Computed values

SiHCl3* on Ni/Si-terminated NiSi(111) precovered with 6.9 Cl*/nm², cell cross-section 1.16 nm^2 by rev-vdW-DF2 (remark: this method missed its lab check on clean surfaces) -> adsorption energy (negative if bound) -0.38 eV, change in adsorption energy from the clean surface (positive if weaker) 0.03 eV
AlH3(N(CH3)3)* → AlH3* + N(CH3)3* on the Al-terminated NiAl(100) surface by harmonic transition-state theory on r2SCAN+rVV10//rev-vdW-DF2 (remark: the same calculation in rev-vdW-DF2 missed its lab check on barriers) -> log10 of the forward rate constant in s⁻¹ (200 °C) 1.5, log10 of the forward rate constant in s⁻¹ (300 °C) 3.7, log10 of the forward rate constant in s⁻¹ (400 °C) 5.3, log10 of the backward rate constant in s⁻¹ (300 °C, per site at unit coverages) 5.7, log10 of the reaction probability per collision from the gas (300 °C) 0.0
amorphous 1:3:2 indium-gallium-zinc oxide, Ga atom (bonded to 4 O; 3.96 Å from the defect) at interstitial H (charge +1; as a hydroxyl; nearest metals Zn at 2.4 Å, In at 2.5 Å, Zn at 2.6 Å, Ga at 2.8 Å and Zn at 3.5 Å) by r²SCAN (remark: not checked against measurements; a learned potential made the glass; without the cell's charged background, about 0.2 eV higher per unit of positive charge; with the core hole its sign may differ) -> initial-state Ga 1s binding-energy shift (relative to its element's mean in the defect-free film) -0.11 eV, initial-state Ga 1s binding-energy shift (relative to the same atom without the defect) 0.00 eV
gallium vacancy near the heterointerface of pseudomorphic Al0.5Ga0.5N grown on GaN(0001), 4.1 Å into Al0.5Ga0.5N from interface 1, Ga-face (0001) GaN against Al0.5Ga0.5N, site bonded to 4 N by TASK (remark: one site in one model; one charge is only metastable; the defect moves or rebonds away from this site; the same calculation in HSE06 missed its lab check) -> transition level above valence band of GaN (+3/0) -0.06 eV
N substituting for O near the a-Al2O3/a-InGaZn4O7 interface, d = 2.3 Å from interface 1 into a-Al2O3, local coordination 4 × Al by HSE06 (remark: one site in one model; this method missed its lab check) -> isotropic N-14 hyperfine coupling of the atom with the most spin (charge state 0) 24.3 MHz
Bi at the Σ13 (431)[-111] symmetric tilt grain boundary in fcc Cu, one solute atom per 0.98 nm² by r²SCAN (remark: only its sign was checked against measurements) -> Rice-Wang change in the work of separation per solute atom (negative if embrittling) (solute left where the cleavage finds it) -1.16 eV, change in the work of separation per area (solute left where the cleavage finds it) -0.19 J/m²
luzonite Ga3AlAs4 in P-43m, Rh on Ga's site, an ordered alloy, with the pure elements as reservoirs by rev-vdW-DF2 with HSE06 band edges (remark: not checked against measurements) -> formation energy with Fermi level in mid gap 1.95 eV, most stable charge with Fermi level in mid gap 0.00 e
cubic boron arsenide, Cr-for-B substitution, total magnetization (μB): 2 for q = +1, 3 for q = 0 by HISS (remark: may be a broken-symmetry spin state) -> mass-weighted displacement ΔQ between the charge states (+1/0) 2.64 amu^½ Å, largest displacement of an atom between the charge states (+1/0) 0.19 Å
amorphous 5:1:3 indium-gallium-zinc oxide, Zn atom (bonded to 4 O; 3.67 Å from the defect) at an O vacancy holding two H (charge +2; as one H on metal and a hydroxyl; the missing O was bonded to 2 In, 1 Ga and 1 Zn; nearest metals In at 2.2 Å, Zn at 2.2 Å, In at 2.3 Å, Ga at 2.3 Å and In at 3.4 Å) by HSE06 on r2SCAN geometries (remark: such values missed their lab check; a learned potential made the glass) -> quadrupole coupling C_Q of ⁶⁷Zn -29.4 MHz
sixfold-coordinated site on the α-AlF3 (01-12) surface, ligand transfer F* + Sn(acac)2 → acac* + SnF(acac), which hands acac to a top Al atom (originally bonded to 6 F), 1.92 nm^2 surface supercell by r2SCAN+rVV10 (remark: the product has a lower form) -> zero-point correction to the reaction energy (from the separated reactants to the separated products) 0.00 eV
amorphous SiO2 with 2.1 OSiMe3 and 2.1 OH per nm², C atom (in C6H10; bonded to 2 H and 2 C; one of 2 alike) of reacted 3-hexyne (turned into C7H13 (with CH3 from the slab, on Si)), coverage 0.69 per nm² by PBEsol ΔSCF on r2SCAN+rVV10 geometries (remark: its lab check passed, but had no case like this; one small patch, and a learned potential made the glass; the surface is metastable, as it has a lower form; other products may be lower) -> core-level C 1s binding energy (from the vacuum level of the adsorbate-free surface, calibrated to one measured line) 289.58 eV
cubic indium phosphide in F-43m, no. 216, P–C complex (P_In–C_P), charge 0, spin 1/2, about Cs symmetry, nucleus: P with 4 In at 2.56 to 2.57 Å, 4.33 Å from the atom with the most spin by r2SCAN on HSE06 geometries (remark: the isotropic part lacks core polarization) -> isotropic ³¹P hyperfine coupling a 92.6 MHz, axial ³¹P hyperfine coupling b (A∥ = a + 2b) 7.87 MHz
ordered Hf0.5Zr0.5O2 in Pc, no. 7, Ta–La complex (Ta_Hf–La_Zr), polar orthorhombic phase, Hf and Zr in alternate (001) planes, charge -1, spin 1/2, about C1 symmetry, nucleus: Hf with 7 O at 2.05 to 2.26 Å, 3.83 Å from the atom with the most spin by PBEsol on HSE06 geometries (remark: hardly checked against measurements for such a metal; the isotropic part lacks core polarization) -> isotropic ¹⁷⁷Hf hyperfine coupling a 3.44 MHz, axial ¹⁷⁷Hf hyperfine coupling b (A∥ = a + 2b) 0.51 MHz
a-SnO2, reaction Sn-O + HCl → Sn-Cl + H-O of one molecule with one Sn-O bond, 3 typical bonds, averaged by rev-vdW-DF2 on r2SCAN+rVV10 geometries (remark: the same calculation in r2SCAN+rVV10 missed its lab check on reaction energies; a learned potential made the glass; the search is unsure in glasses with a metal; many such bonds gave no path; at some sites the attacked bond doesn't fully break; at some sites it includes a lasting rearrangement of the glass) -> reaction energy (from the free gas and the empty glass, negative if favourable) 2.42 eV
silicon (100) (clean p(2×2) buckled-dimer starting surface, added fluorine coverage 13.5 nm⁻²), one impact of a neutral 25 eV Ne atom, incident normal to the surface, aimed at a point 0.1 Å from the highest Si atom, on a line 1.30 Å from F 0.8 Å above the top and 1.50 Å from F 0.6 Å above the top, slab at 0 K, depths below the host's highest atom, with negative values above it by r2SCAN molecular dynamics (remark: one trajectory, not a mean) -> kinetic energy of the slab (at 0.8 fs) 0.00 eV, kinetic energy of the slab (at 5 fs) 0.00 eV, kinetic energy of the slab (at 9.3 fs) 0.05 eV, kinetic energy of the slab (at 14.1 fs) 1.51 eV, kinetic energy of the slab (at 17.6 fs) 6.89 eV, kinetic energy of the slab (at 24.9 fs) 11.92 eV
(100)-oriented Si0.5Ge0.5 with a 2×1 surface whose dimer atoms each carry one Cl, etch step (*Ge)(*Si)GeCl2 + H(g) → (*Si)GeHCl2 + *Ge• (H• breaking the Ge-Ge back bond; once the site has reacted with 1 Cl2), at a site with one Ge that starts bonded to Cl at 2.18, Cl at 2.27, Si at 2.44 and Ge at 2.52 Å, whose 2.52 Å bond breaks, 1.22 nm² cell by rev-vdW-DF2//r2SCAN+rVV10 (remark: r2SCAN+rVV10 missed its lab check on barriers; includes the strain of a crowded layer; one random arrangement of the alloy; other bonds change too; semilocal DFT tends to lower or remove radicals' barriers; the saddle may be that of another motion) -> activation barrier (from the adsorbed state) 0.06 eV, transition-state energy (relative to the separated reactants) -0.01 eV, reverse barrier 1.76 eV, overall barrier (largest rise from any state to a later one) 0.06 eV
Ga-Zn-O in the amorphous phase (Ga:Zn at. ratio 2:1), O atom (bonded to 3 Ga; 3.40 Å from the defect) at an O vacancy holding one H (charge -1; as H on metal; the missing O was bonded to 2 Ga and 1 Zn; nearest metals Ga at 1.6 Å, Zn at 1.8 Å, Ga at 3.1 Å, Zn at 3.4 Å and Ga at 3.5 Å) by r²SCAN (remark: such values missed their lab check; a learned potential made the glass; metals trap two of the electrons) -> quadrupole coupling C_Q of ¹⁷O 5.14 MHz, field-gradient asymmetry η 0.55
monoclinic hafnium oxide, H–Sc complex (H_i–Sc_Hf), charge +1, spin 1/2, about C1 symmetry, nucleus: O with 2 Hf at 2.15 to 2.19 Å and 1 Sc at 2.27 Å, with the most spin by DD-PBE0 on HSE06 geometries -> isotropic ¹⁷O hyperfine coupling a -42.3 MHz, axial ¹⁷O hyperfine coupling b (A∥ = a + 2b) -117 MHz, quadrupole coupling eQVzz/h of ¹⁷O -13.8 MHz, net spin on the atom (in its Voronoi cell) 0.785 electrons
β-Si3N4(0001) functionalized with 6.0 NH2 and 6.0 NH per square nanometer, reaction N-AlEt2* + N2H4 → N-AlEt(NHNH2)* + C2H6 (co-reactant's ligand exchange; following N-H* + AlEt3 → N-AlEt2* + C2H6; the grafted Al is bonded to one N and two NH2 of the surface), slab area 1.50 nm² per cell by r2SCAN+rVV10 -> H-C distance at the transition state (a bond that the reaction forms) 1.83 Å, Al-N distance at the transition state (a bond that the reaction forms) 2.01 Å, N-H distance at the transition state (a bond that the reaction breaks) 1.08 Å, Al-C distance at the transition state (a bond that the reaction breaks) 2.91 Å, lower bound on the transition state's imaginary frequency 220 cm-1
monoclinic zirconia, Sr–C complex (Sr_Zr–C_O), charge -2, on the O site with 4 Zr at 2.15 to 2.27 Å, atom: C with 1 O at 1.55 Å, 3 Zr at 2.09 to 2.33 Å and 1 Sr at 2.54 Å, part of the defect by r2SCAN ΔSCF (remark: such values missed their lab check; less sure, as charge may have moved towards the hole) -> core-level C 1s binding-energy shift (relative to interstitial C at charge +4) -9.88 eV, final-state (screening) part of the C 1s shift (relative to interstitial C at charge +4) -1.29 eV
4H-SiC in P63mc, C on Si's site next to Mg on Si's site, 4H polytype, charge +1, spin 3/2, on the hexagonal site of Si and the quasi-cubic site of Si, about Cs symmetry, nucleus: Mg with 4 C at 2.13 to 2.24 Å, part of the defect, 3.02 Å from the atom with the most spin by r2SCAN on HSE06 geometries (remark: the sign means little, as η is near 1) -> quadrupole coupling eQVzz/h of ²⁵Mg 7.00 MHz
reaction Ti(CH3)2Cp2(g) + SiHCl3(g) + 5 H2(g) → TiSi(s) + 6 C2H4(g) + 3 HCl(g) by ωB97M-V with measured sublimation enthalpies and rev-vdW-DF2's formation energy of the solid (remark: this method missed its lab check) -> reaction enthalpy at 298 K 2.91 eV
wurtzite GaN in P63mc, Cd on Ga's site next to Fe on Ga's site, charge -1, spin 5/2, about Cs symmetry, nucleus: Cd with 4 N at 2.17 to 2.19 Å, part of the defect, 3.19 Å from the atom with the most spin by r2SCAN on HSE06 geometries (remark: the isotropic part lacks core polarization) -> isotropic ¹¹¹Cd hyperfine coupling a -4.41 MHz, axial ¹¹¹Cd hyperfine coupling b (A∥ = a + 2b) -1.91 MHz
transition state in the aqueous cleavage of the Ge-H bond of GeH2(SiH3)-H (a cluster model of SiGe) by HF with H3O⁺, 3 further explicit waters, etchant at 1 mol/L, its parts already together, direct path with no adduct; at this point: Ge-F forms, Ge-H breaks and 3 H transfers by ωB97M-V/SMD//B3LYP-D4 -> Ge-H Wiberg bond order (bond to the leaving group) 0.42, intrinsic atomic orbital charge on the central Ge 0.48 e, intrinsic atomic orbital charge on the leaving H -0.17 e, Ge-F Wiberg bond order (forming bond) 0.24